Computed values

We ran r²SCAN+rVV10 on C$_{21}$H$_{14}$N$_{2}$O$_{3}$ in P$\bar{1}$ and found that its energy above hull is 235 meV/atom, its cohesive energy is 5.42 eV/atom and its density is 1.51 g/cm³. We ran DFT (r2SCAN) on GdBa$_{2}$SbO$_{6}$ in R$\bar{3}$ and found that its electron mass (in the ab plane) is 0.41 m_e and its electron mass (along c) is 0.40 m_e. We ran r²SCAN+U+rVV10 on VCrRbI$_{6}$ in P312 and found that its energy of formation is -0.84 eV/atom. When RbIrHCl6 in Pm is calculated with r²SCAN+rVV10, the volume is 25.4 Å³/atom. When Al$_{3}$Mo$_{2}$Ti$_{4}$C$_{3}$ in C2/c is calculated with DFT (r2SCAN), the electrons per atom (filled shells, Ti 3d) is 2.8, the band centre from the Fermi level (filled shells, Ti 3d) is -2.51 eV, the electrons per atom (filled shells, Mo 4d) is 5.2, the band centre from the Fermi level (filled shells, Mo 4d) is -3.25 eV, the electrons per atom (filled shells, Al 3p) is 2.3 and the band centre from the Fermi level (filled shells, Al 3p) is -3.01 eV. When the 119Sn Mössbauer spectrum of Cd3SnBr8 in R-3m is calculated with r²SCAN+rVV10, the isomer shift against CaSnO3 or SnO2 (Sn) is 4.30 mm/s, the quadrupole splitting (Sn) is -0.18 mm/s, the field gradient Vzz (Sn) is 2.14 ×10²¹ V/m² and the field gradient's asymmetry (Sn) is 0.00. We ran DFT (r2SCAN) on CoGa in C2/m and found that its nearest neighbours (Co–Ga) is 2.46 Å. We ran DFT (r2SCAN) on AgPSe in Pnma and found that its sunlight absorbed by an opaque piece is 69 %, its daylight through a 10 nm film is 47 %, its width of hyperbolic range is 0.33 eV and its mean interband ε2 from 800 to 2500 nm is 1.7.